Calculated properties

YCoIrB2 (I-4m2) / r²SCAN / bulk modulus 143 GPa
francisite-type BiCu₃O₂(SeO₃)₂Br / r2SCAN+rVV10 / bulk modulus 70 GPa